DFT results

DFT-r2SCAN predicts that Ca3Ta2O8 (Cmce) (at 300 K) has an ω at 50% κ_ph accumulation (100 nm grains) of 59 cm-1 and an ω at 90% κ_ph accumulation (100 nm grains) of 215 cm-1.

DFT-r2SCAN gives Cu2AlBSe4 (I-4) (at 300 K) an ω at 50% κ_ph accumulation (100 nm grains) of 50 cm-1 and an ω at 90% κ_ph accumulation (100 nm grains) of 125 cm-1.